Calculated properties

crystal; space group; case; theory; remark; result
3C-silicon carbide; -; indium on the carbon site, charge +2, 3 unpaired electrons, no free-carrier scattering, 1e20 defects/cm³; HSE06 (partly with r2SCAN force constants) + T-matrix and Boltzmann transport; "the same calculation in r2SCAN missed its lab check on dopants that give free carriers; leaves out scattering by the defect's spin or reorientation; may not be converged in the phonon mesh; from a small supercell, whose images affect the defect strongly"; lattice thermal conductivity at 300 K with defect scattering from the mass difference only 201 W/m-K
monoclinic zirconium dioxide; P2₁/c; boron on the zirconium site, charge -1, B relaxed off the site, like an interstitial beside a vacancy, no free-carrier scattering, averaged over directions; r2SCAN + T-matrix and Boltzmann transport; "this method missed its lab check on dopants that give free carriers; the defect's scattering is probably a little low; the host's anharmonic force constants fit less well than usual"; "lattice contribution to the thermal conductivity at 300 K with 1 × 10¹⁷ defects per cm³ 10.8 W/m-K; κ_lat(300 K) at a defect concentration of 1×10¹⁸ cm⁻³ 10.7 W/m-K; lattice thermal conductivity κ_l (300 K, 1e19 defects/cm³) 10.4 W/m-K; lattice thermal conductivity at 300 K for a defect concentration of 1 × 10²⁰ cm⁻³ 8.36 W/m-K; κ_ph (T = 300 K, n_def = 1 × 10²¹ cm⁻³) 4.21 W/m-K"
α-gallium(III) oxide; R-3c; arsenic on the gallium site, neutral, averaged over directions; HSE06 (partly with r2SCAN force constants) + T-matrix and Boltzmann transport; "the same calculation in r2SCAN missed its lab check; may not be converged in the phonon mesh"; "lattice contribution to the thermal conductivity at 300 K with 1 × 10¹⁷ defects per cm³ 14.7 W/m-K; κ_lat(300 K) at a defect concentration of 1×10¹⁸ cm⁻³ 14.7 W/m-K; lattice thermal conductivity κ_l (300 K, 1e19 defects/cm³) 14.3 W/m-K; lattice thermal conductivity at 300 K for a defect concentration of 1 × 10²⁰ cm⁻³ 12.4 W/m-K; κ_ph (T = 300 K, n_def = 1 × 10²¹ cm⁻³) 7.43 W/m-K"
aluminum antimonide (AlSb); F-43m; phosphorus on the aluminum site, neutral; PBEsol (partly with r2SCAN force constants) + T-matrix and Boltzmann transport; "the same calculation in r2SCAN missed its lab check; from a small supercell, whose images affect the defect strongly"; "lattice contribution to the thermal conductivity at 300 K with 1 × 10¹⁷ defects per cm³ 40.5 W/m-K; κ_lat(300 K) at a defect concentration of 1×10¹⁸ cm⁻³ 38.3 W/m-K; lattice thermal conductivity κ_l (300 K, 1e19 defects/cm³) 29.3 W/m-K; lattice thermal conductivity at 300 K for a defect concentration of 1 × 10²⁰ cm⁻³ 15.1 W/m-K; κ_ph (T = 300 K, n_def = 1 × 10²¹ cm⁻³) 4.87 W/m-K"